Simulation summary

cubic GaRhRuHf (F-43m, no. 216), +4.5% biaxial strain in the (001) plane | HSE06 | calculated band gap 0.00 eV
tetragonal Na2KAsS4 (I-42m, no. 121) | optPBE-vdW | formation energy -0.95 eV/atom
tetragonal FeNbV2 (P4/mmm, no. 123) | MS0 (remark: doubtful) | density of states within about 0.2 eV of the Fermi level 0.749 states/eV per atom | mean Fermi velocity 3.712 10⁵ m/s | spin polarisation near the Fermi level -22.36 % | largest spin moment on one atom 2.228 μB
orthorhombic Pd2NiNb3Ti6 (Cmmm, no. 65) | BEEF-vdW | density of states within about 0.4 eV of the Fermi level 1.094 states/eV per atom